We ran DFT-r2SCAN on the (11-21) surface of Zr3Cu4Ge2 in P-62m and found that its surface energy γ is 1.82 J/m².
We ran r2SCAN+rVV10 on the (010) facet of AgZnInSe3 in C222_1, no. 20 and found that its surface energy γ is 0.56 J/m².